| Compound | Symmetry | Theory | Result |
|---|---|---|---|
| CuCr2O4 | I41/amd | Boltzmann equation in r2SCAN+U | wave-like tunneling fraction of the lattice thermal conductivity at 300 K from the Boltzmann transport equation with r2SCAN+U 7.65 %; r2SCAN+U average phonon linewidth-to-frequency ratio at 300 K 2.6 % |
| chalcopyrite LiInSe2 | I-42d | r2SCAN's bands fitted to HSE06's (with spin-orbit coupling) | E_g of the adopted band structure in HSE06 with spin-orbit interaction 2.49 eV |